| Crystal | Space group | Functional | Remark | Result |
|---|---|---|---|---|
| F$_9$GaSc$_2$ | No. 164 | GLLB-SC | doubtful | hole mass (harmonic mean over directions) 3.557 m_e |
| ordered MnRu$_2$Si$_{0.5}$Ge$_{0.5}$ | No. 123 | DFT (r2SCAN) | - | elastic constant C13 173.6 GPa; elastic constant C33 392.9 GPa; elastic constant C44 153.4 GPa; largest spin moment on one atom 3.451 μB; Poisson's ratio (Hill average) 0.270; longitudinal speed of sound in a polycrystal 6.600 km/s |